CrPt6Au (space group P4/mmm, no. 123), gallium-on-gold substitution, 1 in every 4 substituted by OFR2 (remark: doubtful: it includes the strain energy of another functional's geometry) => energy of substitution -1.74 eV
In7P3As4 (space group R3m, no. 160), neutral indium vacancy (site 4 of 7), calculated in a cell of 42 atoms by DFT-r2SCAN (remark: doubtful: the moment doesn't fit the electron count, so bands are partly filled on this k-mesh) => net spin magnetization integrated over the cell 1.868 μ_B, largest local magnetic moment (spin contribution) 0.415 μ_B
K2TeBr4 (space group I4/mmm, no. 139) by DFT-HSE06 => cell volume per atom 37.7 Å³/atom
PbSi4O9 (space group P-6c2, no. 188) by HSE06+BSE => binding energy E_bind of the lowest momentum-direct exciton 0.860 eV, refractive index at 589 nm including excitonic effects 1.865